Simulation summary

Compound; Symmetry; Theory; Result
BaNiGaO; P4/nmm; r2SCAN; "theoretical density 6.58 g/cc; cohesive energy Ec 4.52 eV/atom; DOS(EF) 0.274 per eV per atom"
Ti8PdGe4Te8; R-3m; r2SCAN; "theoretical density 6.34 g/cc; energy relative to the most stable decomposition products 75 meV atom⁻¹; cohesive energy Ec 4.28 eV/atom; DOS(EF) 0.43 per eV per atom"